Task: estimate the mBEEF result for Mn2Rh2BiSb (manganese rhodium bismuth antimonide) [P-4m2].
Answer: net magnetic moment μ 1.29 μB per atom

Q: What does r²SCAN give for intermetallic TaCo3 [I4/mmm]?
A: The net magnetic moment μ is 0.74 μB per atom.